(1-ethyl-1,4-cyclohexadiene)(ethylbenzene)ruthenium adsorbed on a full inhibitor layer of acetic acid (bound by AcOH + OH* → C2H3O2* + H2O; 3.4 per nm²) on non-crystalline SiO$_{2}$ with 4.1 surface OH groups per square nanometer (1.45 nm² cell) was studied in transition-state theory on rev-vdW-DF2//r²SCAN+rVV10 (remark: not checked against measurements; one patch of a glass that a learned potential made; the slab has a lower form; with estimated vibrations), where its log10 k$_{des}$ (k$_{des}$ in s⁻¹) for desorption of the intact molecule at 150 °C equals 12.0.